Calculated properties

Formula  Symmetry  Case  Method  Remark  Result
RuCuBC(010)  Amm2  3.5-Å-thick slab  r²SCAN  -  E_vac − E_F 4.7 eV
V2CoNiSi2  R3m  neutral missing nickel atom, 24-atom simulation cell  GGA-PBEsol  doubtful  density of states within about 0.4 eV of the Fermi energy 0.576 states/eV per atom
Cr3GeN  P-421m  -  GGA-PBE  doubtful: the average over energy may be far from the value at the Fermi level itself, and can even change the other way  density of states within about 0.2 eV of the Fermi energy 0.933 states/eV per atom
Si3CGe2  P3m1  substitutional phosphorus on the carbon site, (0001) biaxial strain ε_∥ = +2.25% (ordered-cell indexing), 1 of 4 sublattice sites  GGA-PBEsol  -  density of states within about 0.4 eV of the Fermi energy 0.142 states/eV per atom
Pb4GeSeTe4  R3m  (11-20) surface, 8.8 Å film  GGA-PBEsol  -  electron affinity χ 4.0 eV
TiSiO4  P2  substitutional indium on the titanium site (site 2 of 2), on 1 of 6 sublattice sites  MACE-MPA-0 (machine-learned potential)  -  substitution energy 6.5 eV
TaN(10-10)  P-62m  15.0-Å-thick slab  GGA-PBE  -  density of states within about 0.2 eV of the Fermi energy 0.343 states/eV per atom
ordered Ta0.5Nb0.5WS4  P1  -  PBE+D3(BJ)  -  Nb–neighbour distance averaged over the 6 closest atoms 2.451 Å